Simulation summary

1. monoclinic Li$_2$Sb$_2$Se$_3$S (Pm, #6): DFT-r2SCAN (remark: doubtful: the cell and its end members may not have kept one structure) energy of mixing from LiSbS2 and LiSbSe2 in the P21/m structure 9.807 meV/atom